When lead zirconate in No. 62 is calculated with r2SCAN, the C11 is 256 GPa, the C12 is 111 GPa, the C13 is 118 GPa, the C22 is 264 GPa, the C23 is 137 GPa and the C33 is 228 GPa.
We ran HSE06 on Ba<sub>2</sub>LaF<sub>7</sub> in No. 14 and found that its calculated direct band gap is 8.79 eV and its bandgap calculated with spin–orbit coupling (SOC) is 8.71 eV.
When Sr3Ir2In3 in C2/m is calculated with r2SCAN, the real permittivity ε′ at 633 nm is -3.9 and the imaginary part of the dielectric function at 633 nm is 12.
When Ca3Pd4Ge4 in I-43m is calculated with r2SCAN, the volume-normalized absorption cross section of a small nanosphere in water (400–700 nm) is 23 μm²/μm³ and the volume-normalized absorption cross section of a small nanosphere in water (700–1350 nm) is 7.1 μm²/μm³.
We ran r2SCAN on Ca4InGa in C2/c and found that its formation energy per atom is -0.4 eV/atom.
When K<sub>2</sub>ZrW<sub>3</sub>O<sub>12</sub> in No. 166 is calculated with r2SCAN, the conduction-band density-of-states effective mass is 6.4 mₑ, the CB effective density of states at 300 K is 4e+20 cm^-3, the splitting between the lowest and second-lowest conduction bands is 0.00 eV, the effective mass of a hole (m*<sub>h</sub>) is 2.8 mₑ, the m*<sub>DOS</sub>,h is 10 mₑ and the effective density of states in the valence band at 300 K is 8.5e+20 cm^-3.
We ran r²SCAN+rVV10 on C15H10BrNO2 in Cc and found that its calculated direct band gap is 3.10 eV.
We ran r²SCAN+rVV10 on SnSb<sub>3</sub>Te<sub>6</sub> in No. 8 and found that its C11 is 37.1 GPa, its C12 is 18.9 GPa, its C13 is 21.7 GPa, its C22 is 69.6 GPa, its C23 is 26.2 GPa and its C33 is 63.7 GPa.